According to PET-OMat-S (machine-learned potential), Zn replacing Cu in AuCuSi₂Y₂ (#187) (substituted fraction x = 1/4) has an energy of substitution of 0.02 eV.
According to HSE03, the (10-10) surface of RhZn2Al6 (P-62m) (18.4 Å film) has a work function of 4.50 eV.